First-principles data

r²SCAN run on HfSiO4 (space group I41/amd), Ti migration by the interstitial mechanism, path: the lowest for long-range travel along one line, charge +4 (remark: depends on the cell's size; a rival form or path lies close; not checked against measurements) finished: lowest principal value of the migration dipole tensor, P_saddle − ⟨P_ground⟩ with the ground state averaged over its orientations (positive when it dilates the lattice) = -5.0 eV, intermediate principal value of the saddle-point elastic dipole tensor relative to the orientation-averaged ground state (positive = expansive) = -4.5 eV, highest principal value of the activation elastic dipole tensor (saddle point minus orientation-averaged ground state, positive for expansion) = 9.0 eV
r²SCAN run on in-plane C diffusion at the Cu(111)/TiN(111) coincidence interface (N-terminated TiN), lattices matched 4:3 by surface cells, in-plane rotation 30°, TiN lattice strained to fit by -2.4% and -2.4% (remark: this method missed its lab check; an idealized interface) finished: E(substitutional C) − E(most stable C state there) = 0.00 eV, excess energy of C on an interstitial site over the most favorable C configuration there = 0.03 eV
r2SCAN + T-matrix and Boltzmann transport run on ZnInGaO4 (space group R3m), Fe on Zn's site, ordered model, charge +2, 4 unpaired electrons, no free-carrier scattering, 1e20 defects/cm³ (remark: this method missed its lab check on dopants that give free carriers; leaves out scattering by the defect's spin or reorientation; the real, disordered material conducts heat much less well) finished: average inverse relaxation time for phonon-defect scattering at 1.5 THz (mass term only) = 0.012 ns⁻¹
r2SCAN+rVV10 run on β-Si3N4(0001) with NH2 and NH coverages of 6.0 and 6.0 nm⁻², band of the rock of NH2 bonded to Si (the higher in wavenumber of 2 such; one mode per cell) at the reacting site after the step Ru(dmbd)(CO)3 → Ru(dmbd)(CO)2* + CO (dmbd = 2,3-dimethylbutadiene), supercell cross-section 1.5 nm² (remark: the product may have lower forms; less sure, as it couples to atoms that were held) finished: relative weight of the specified vibration in the band = 70 %
r²SCAN run on La atom occupying an W site in amorphous Ni55W45, averaged over sites (remark: not checked against measurements; a learned potential made the glass; only 1 site gave a value) finished: substitution energy with bulk La and bulk W as reference states = 1.50 eV
RPBE//rev-vdW-DF2 run on BH3 adsorbed on Ir(211) precovered with 14.6 F per nm², 1.09 nm² cell (remark: the same calculation in rev-vdW-DF2 missed its lab check on clean surfaces; the layer rearranges into a higher form than its reference, and a lower one may exist; an adsorbed state may be short-lived; the layer has a lower arrangement that the search missed) finished: adsorption energy penalty vs. the clean surface (positive = weaker binding) = 1.23 eV
LAK on r2SCAN geometries run on amorphous In-Ga-Zn oxide (In:Ga:Zn = 1:1:4), O atom (bonded to 1 Ga and 4 Zn; to 1 Ga and 3 Zn without the defect; 3.39 Å from the defect) at an O vacancy holding one H (charge -1; as H on metal; the missing O was bonded to 1 Ga and 2 Zn; nearest metals Zn at 1.4 Å, Ga at 1.8 Å, Zn at 2.0 Å, Zn at 3.4 Å and In at 3.6 Å) (remark: such values missed their lab check; a learned potential made the glass; it may ionize in a larger cell; metals trap two of the electrons, and in HSE06 such forms are almost never as stable as charge +1) finished: electric quadrupole coupling constant C_Q of the O-17 nucleus = 3.10 MHz
HSE run on baddeleyite (ZrO2), N-Ga pair (N_O–Ga_Zr), charge +3, spin 1/2, on the O site with 3 Zr at a mean 2.09 Å, about C1 symmetry, nucleus: O with 1 Ga at 1.91 Å and 3 Zr at 2.21 to 2.29 Å, 2.72 Å from the atom with the most spin finished: isotropic ¹⁷O HFCC = -2.29 MHz, ¹⁷O dipolar hyperfine coupling T (A∥ = a_iso + 2T) = -2.37 MHz, quadrupolar coupling constant χ of oxygen-17 = -2.17 MHz, electric field gradient asymmetry parameter = 0.37, spin-up minus spin-down electron count in the atom's Voronoi cell = 0.013 electrons, p-orbital spin population in the atom's PAW sphere = 0.010 electrons